Simulation summary

When tetragonal Ca2Pd4SnGe3 [P-4m2] is calculated with r2SCAN, the states at Fermi level with spin-orbit coupling is 0.42 per eV per atom. We ran r2SCAN on HfTaW4 [F-43m] and found that its states at Fermi level with spin-orbit coupling is 0.46 per eV per atom and its cohesive energy with spin-orbit coupling is 7.39 eV/atom. When orthorhombic Ca3Ir6P5 [Pmmn] is calculated with r2SCAN, the states at Fermi level with spin-orbit coupling is 0.32 per eV per atom and the cohesive energy with spin-orbit coupling is 5.28 eV/atom. When orthorhombic HfPSe [Immm] is calculated with r2SCAN, the states at Fermi level with spin-orbit coupling is 0.12 per eV per atom.